Simulation summary

FeCoSn2 (P2/m), (100) surface, ending in half a plane of Fe over Co by r²SCAN → moment within spheres of topmost atoms (Fe) 2.90 μB
Ni2Te3O8 (C2/c), (100) surface, ending in half a plane of O over half a plane of Te, half a plane of O and O by r2SCAN+U → moment within spheres of topmost atoms (Ni) 1.67 μB
nickelblödite (Na2Ni(SO4)2·4H2O), (010) surface, O termination above O, S (out of SO), OH, O (out of SO), H, OH and Na by r2SCAN+U → moment within spheres of topmost atoms (Ni) 1.70 μB
SrCu2(SeO3)2Cl2 (P21), (001) surface, ending in Cu over SeO2Cl by r²SCAN → moment within spheres of topmost atoms (Cu) 0.60 μB